First-principles data

cobalt nickel germanide (CoNiGe) (P-62m, No. 189); PBEsol; E_f -0.22 eV per atom
Ti2NbCN2 (I4mm), (100) surface, 7.6 Å film; HSE06; theoretical energy gap 0.00 eV
Sc-Pt-Zn compound ScPt5Zn4 (P4/mmm, No. 123), (110)-oriented surface, 4.1 Å slab; HSE06; theoretical energy gap 0.00 eV
Fr2VOF5 (I4mm, No. 107), N_O, 1-in-4 replacement; GAM (remark: doubtful: it includes the strain energy of another functional's geometry); substitution energy E_sub 5.24 eV
Sn2PtS6, neutral Sn-on-S antisite (next to 3 Sn) in a sheet, 27-atom cell; HSE12 (remark: doubtful); CBM depth below vacuum 5.17 eV
Mg9Si5 (P63/m), Ni substituting for Mg (11-fold site), 1 in 18; PET-OMat-S (machine-learned potential); substitution energy E_sub 0.50 eV
hafnium gold sulfide (Hf4AuS8) (I-4m2, No. 119), Au_i^0, 26-atom simulation cell, with respect to the elemental phases; r2SCAN+rVV10 (remark: doubtful: it includes the strain energy of another functional's geometry); formation energy E_f 1.25 eV
BeCd3Te2Se2 (Cmm2, No. 35); LDA; electron effective mass 0.10 m_0
La-Ag-Zn-In compound La2Ag3Zn4In (P-4m2, No. 115), La_Ag^0 (4-fold site), 30-atom simulation cell, with respect to the elemental phases; MACE-MPA-0 (machine-learned potential); formation energy E_f 0.71 eV
Sc-Rh-In compound Sc4Rh5In (P4/mmm, No. 123); PBEsol (remark: without LO-TO splitting); top zone-centre optical mode 336 cm-1
rubidium manganese mercury chloride (Rb2MnHgCl6) (R-3, No. 148), V_Cl^0, calculated in a cell of 30 atoms; r2SCAN (remark: not the ground state); net spin magnetic moment per cell 14 μB; highest spin magnetic moment among all atomic sites 4.447 μB
niobium titanium carbide (Nb2Ti3C5) (C2/m, No. 12), (100)-oriented surface, 17.8 Å slab; r2SCAN; DOS near EF (about ±0.2 eV) 0.291 states/eV per atom
scandium bismuth sulfide (ScBi3S6) (P2_1/m, No. 11); HSE06; theoretical maximum gap around the Fermi energy 1.604 eV; theoretical energy separation between the highest filled and lowest empty states 1.604 eV
MgCdZn3Te5 (Imm2), (100) surface, 8.8 Å film; WC; IP 5.30 eV
1T-niobium disulphide, Se_S, with 2.78% selenium; GFN1-xTB (tight binding) (remark: doubtful: it relaxed to a cell whose proportions differ from the given one's by over 8%); DOS near EF (about ±0.4 eV) 0.883 states/eV per atom
platinum nickel oxide (PtNiO2), (11-20)-cut slab, approximately 7 Å thick, indexed in the ordered unit cell, with Co on the outermost Ni sites; HSE06; DOS near EF (about ±0.2 eV) 0.248 states/eV per atom; DOS spin polarization near EF 88.65 %; highest spin magnetic moment among all atomic sites 2.218 μB